First-principles data

## BaScAgTeSe2 (Cmc2_1, #36)
SG4 results
volume: 25.8 Å^3/atom

## InGa2Al3N6 (P3m1)
r2SCAN results
volume: 11.5 Å^3/atom

## Al3B3As4Sb2 (P3m1, #156), (0001) in-plane biaxial strain of +0.75%
r2SCAN results
volume: 20.2 Å^3/atom

## SrTe (P6_3/mmc, #194), at a pressure of 4.5 GPa
r2SCAN results
volume: 34.4 Å^3/atom

## CaAgAsO4 (I-4, #82)
vdW-DF-cx results
remark: doubtful: it relaxed to a cell whose proportions differ from the given one's by over 8%
volume: 17.6 Å^3/atom

## Ga2S2Te (Cc, #9), uniaxial [100] strain of -1.5%
LDA results
volume: 24.1 Å^3/atom

## Ta2V3Cu (R-3m, #166)
r²SCAN+rVV10 results
volume: 14.4 Å^3/atom

## Cs4ZnP2 (R-3m)
HSE06 results
volume: 43.7 Å^3/atom

## NaPSe2 (R3m, #160)
r²SCAN-L results
volume: 21.9 Å^3/atom

## LiPt2Au9 (P-3m1, #164)
r2SCAN results
volume: 16.8 Å^3/atom

## Ti2CoAl2 (P-1, #2)
r2SCAN results
volume: 14.5 Å^3/atom

## Sr4Te3 (R-3m, #166), uniaxial [11-20] strain of -1%
B3LYP results
volume: 42.6 Å^3/atom